| Crystal | Space group | Theory | Average volume per atom [Å^3/atom] |
|---|---|---|---|
| HfTaZr$_6$Si$_8$ | Pm | LDA | 16.6 |
| Cs$_3$Mg$_3$Br$_7$Cl$_2$ | C2/m | PBEsol | 30.8 |
| GeSi$_3$ | C2/m | PBE | 21.3 |
| In$_2$AlGaO$_6$ | Cm | LDA | 11.9 |